Calculated properties

Q: What does hybrid DFT (HSE06) give for a disordered solid solution of Mn<sub>0.125</sub>Zr<sub>0.875</sub>O<sub>2</sub> in P2<sub>1</sub>/c?
A: The theoretical band gap is 3.0 eV.

Task: estimate the DFT (r2SCAN) result for LuAG (Lu<sub>3</sub>Al<sub>5</sub>O<sub>12</sub>).
Answer: theoretical band gap 5.3 eV
Experimentally, it has a band gap of 7.0 eV (garnet).